{"formula": "InGa2N3", "sg": "Cm", "case": "-3% uniaxial deformation along [010], cell otherwise fixed", "xc": "PBEsol", "calculated Eg^dir [eV]": 0.623}